Simulation summary

Calculations on HfMoTe2Se2 (P-3m1) with rev-vdW-DF2 yield an E_form of -0.8 eV atom⁻¹.
Calculations on Cs3TaO4 (P6_3mc) with PBE0 yield a net magnetic moment μ of 0.0 μB per atom.
With r²SCAN+U, we obtain for the (100) facet of langbeinite-type Cs2Ni2Mo3O12 a VBM depth below vacuum of 6.6 eV.
Calculations on Ag3Ge5As6 (I-43m) with HSE06 hybrid DFT yield an E_form of 0.0 eV atom⁻¹.
Calculations on the (012) surface of (C2H6)(CH4)(HCl)2(PCl2F) (P1) with r²SCAN+rVV10 yield a surface formation energy of 0.1 J/m2.
Calculations on Sn2SbTe2 (R3m) (temperature: 300, bands: hse06, carriers: electrons, doping: 19) with perturbation theory (r²SCAN) yield an ε_∞ (AMSET input) of 49.3.
With r2SCAN meta-GGA, we obtain for TiTa7 (R-3m) a compression modulus of 185 GPa.
Calculations on Bi5Pd2Ge3Sb5O30 (C2) with r²SCAN+rVV10 yield a compression modulus of 160 GPa.